* Mo₆B₃C (space group Amm2, #38), -1.5% biaxial strain in the (001) plane: r2SCAN meta-GGA d_max from C to its first coordination shell 2.385 Å